SOGGA predicts that orthorhombic Ta₄NbV₃C₈ in #25 has a density of states within about 0.4 eV of the Fermi energy of 0.435 states/eV per atom.